r²SCAN+D3(BJ) gives Cs2KRbHg2Te2 (space group P4222) (remark: doubtful: it includes the strain energy of another functional's geometry) a formation energy referenced to the P4222 phases of CsRbHgTe and CsKHgTe of 8.115 meV/atom.